First-principles data

Compound; Symmetry; Functional; Result
BaNi₄Ga₆; No. 187; r²SCAN; "width of hyperbolic range 0.00 eV; mean interband ε2 from 800 to 2500 nm 50"
La2Ir3CuAs4; P-4m2; r²SCAN; "absorption of a small sphere in water (400 to 700 nm) 16 μm²/μm³; absorption of a small sphere in water (700 to 1350 nm) 8.1 μm²/μm³"
LiTlSrO3; P21/m; r²SCAN; "field gradient Vzz (Li) 0.045 ×10²¹ V/m²; field gradient's asymmetry (Li) 0.98; quadrupole coupling size (Li) 0.043 MHz; highest NQR line (Li) 0.025 MHz; field gradient Vzz (Tl) -18.0 ×10²¹ V/m²; field gradient's asymmetry (Tl) 0.39"
Ta3WSe2S6; Imm2; r2SCAN+rVV10; "plasma frequency 1.46 eV; rms Fermi velocity 2.49 ×10⁵ m/s; resistivity times mean free path 63.4 ×10⁻¹⁶ Ω m²; lowest plasma frequency 0.21 eV; highest plasma frequency 1.90 eV; resistivity times mean free path along best axis 38.2 ×10⁻¹⁶ Ω m²"